First-principles data

Reacted SiMe2Cl2 (split into C2H6ClSi (on Ti) and Cl (on Ti)) on clean (100)-oriented TiN surface (adsorbate coverage of 0.86 per nm²) was studied in r2SCAN on r2SCAN+rVV10 geometries (remark: other products may be lower), where its work function of the adsorbate-covered surface equals 3.94 eV.

The adsorbed product of the step NMe2* → MeN=CH2* + H* (earlier: NMe2 is adsorbed alone) on adsorbate-free Co (0001) facet (adsorbate coverage of 1.19 per nm²) was studied in r2SCAN on r2SCAN+rVV10 geometries (remark: the product may have lower forms), where its work function of the adsorbate-covered surface equals 4.03 eV.

Within r2SCAN on r2SCAN+rVV10 geometries, intact adsorbed C2H4 on adsorbate-free Al (111) facet (adsorbate coverage of 0.91 per nm²) is found to have a work function of the adsorbate-covered surface of 4.11 eV.

Intact adsorbed SiF2 on Ru(0001) with 1 ML of H in fcc sites (adsorbate coverage of 0.99 per nm²) was studied in r2SCAN on r2SCAN+rVV10 geometries (remark: a bond of the surface opens), where its work function of the adsorbate-covered surface equals 5.35 eV.

The adsorbed product of the step NH3 → NH2* + H* (NH3 dissociates at a bond to H) on O(2×1)/W(110) with threefold-hollow adsorption at θ_O = 0.5 (adsorbate coverage of 0.88 per nm²) was studied in r2SCAN on r2SCAN+rVV10 geometries (remark: the product may have lower forms), where its work function of the adsorbate-covered surface equals 4.82 eV.

Reacted SOCl2 (split into ClOS (on Ir and O) and Cl (on Ir)) on (111) surface of iridium with 25% of its fcc hollows occupied by oxygen in a 2×2 superstructure (adsorbate coverage of 0.98 per nm²) was studied in r2SCAN on r2SCAN+rVV10 geometries (remark: other products may be lower), where its work function of the adsorbate-covered surface equals 5.98 eV.

Intact adsorbed BMe3 on clean NiSi(010) slab (Miller indices referred to the Pnma cell with b shortest) (adsorbate coverage of 0.89 per nm²) was studied in r2SCAN on r2SCAN+rVV10 geometries (remark: the thin slab distorts; the surface is metastable, as it has a lower form), where its work function of the adsorbate-covered surface equals 4.16 eV.